With WC, we obtain for a S-on-Te substitution in Pt2AuTe3 in P-3m1, #164 (on 1 of 18 sublattice sites) an electronic DOS in a window of about ±0.4 eV centered on the Fermi energy of 0.392 states/eV per atom.

With DFT-HSE06, we obtain for a neutral vacant Mn site in MnAl2 in Fddd, #70 (24-atom simulation cell) an electronic DOS in a window of about ±0.4 eV centered on the Fermi energy of 0.442 states/eV per atom, a spin polarization near the Fermi level of -38.79 %, a net μ_spin per cell of 20.28 Bohr magnetons and a largest atomic spin magnetic moment of 3.638 Bohr magnetons.

Calculations on the (100) surface of Rh3Sn4 in C2/m (18.8 Å film) with DFT-HSE06 yield a computed band-gap energy of 0.00 eV.

With HISS, we obtain for a Mn-on-Co substitution in FeCoNi2B2 in Cm, #8 (on 1 of 6 sublattice sites) an electronic DOS in a window of about ±0.4 eV centered on the Fermi energy of 0.162 states/eV per atom, a spin polarization near the Fermi level of 45.33 %, a net μ_spin per cell of 34.37 Bohr magnetons and a largest atomic spin magnetic moment of 3.834 Bohr magnetons.

With N12, we obtain for a Fe-on-Ga substitution in NaCl-type gallium(III) nitride (on 1 of 27 sublattice sites) (remark: doubtful) a net μ_spin per cell of 1 Bohr magnetons and a largest atomic spin magnetic moment of 0.896 Bohr magnetons.

Calculations on ScPd2Cu in P4/mmm, #123 with DFT (LDA) yield an electronic DOS in a window of about ±0.4 eV centered on the Fermi energy of 0.439 states/eV per atom.

With SevenNet-0 (machine-learned potential), we obtain for HfIrCoIn in Imm2, #44 an arithmetic mean of the Voigt and Reuss shear moduli of 20.62 GPa, a polycrystalline Young's modulus (Hill) of 59.51 GPa, a Poisson's ratio (Hill) of 0.443, a longitudinal sound velocity v_l (polycrystalline) of 3.829 km/s, a v_t (polycrystal) of 1.227 km/s and a Debye temperature Θ_D from the average sound velocity of 163.4 K.

Experimentally, MoB2 (P6/mmm) has a = 3.05, c = 3.11 Å (C32). Calculations on α-molybdenum diboride in P6/mmm, #191 with DFT-r2SCAN yield an a of 3.018 Å and a unit-cell parameter c of 3.322 Å.

Calculations on a neutral vacant Cu site (site 1 of 6) in Ag2Cu3In in P3m1, #156 (48-atom simulation cell) with DFT-PBEsol yield an electronic DOS in a window of about ±0.4 eV centered on the Fermi energy of 0.314 states/eV per atom.

Calculations on an I-on-S substitution (next to 2 Sn and 1 Zr) in ZrSn3S4Se4 in C2/m, #12 (on 1 of 8 sublattice sites) with N12 (remark: doubtful: it includes the strain energy of another functional's geometry) yield a substitutional energy of 0.04 eV.

With DFT (LDA), we obtain for a Sb-on-Se substitution (site 2 of 3) in ordered HfSe1.5Te0.5 in Pm, #6 (on 1 of 12 sublattice sites) (remark: doubtful: it includes the strain energy of another functional's geometry) a substitutional energy of 2.32 eV.

Calculations on the (1 1 0) face of half-Heusler TiNiSb (film 12.5 angstroms in thickness) with DFT-HSE06 yield a computed band-gap energy of 0.00 eV.

Calculations on a neutral Ge vacancy in Si4C3Ge in Pmc21 (32-atom cell, from the pure elements) with SevenNet-0+D3(BJ) (machine-learned potential) yield a defect formation energy of 0.92 eV.

With DFT-PBEsol, we obtain for CuB2SnO6 in P-1, #2 a largest atomic spin magnetic moment of 0.657 Bohr magnetons.

Calculations on a neutral C interstitial in VTiCN in R3m (32-atom cell, from the pure elements) with vdW-DF3-opt1 (remark: doubtful: it includes the strain energy of another functional's geometry) yield a defect formation energy of 3.49 eV.

Calculations on an As-on-Ir substitution in A15 Nb3Ir (on 1 of 8 sublattice sites) with DFT (LDA) yield an electronic DOS in a window of about ±0.4 eV centered on the Fermi energy of 0.786 states/eV per atom.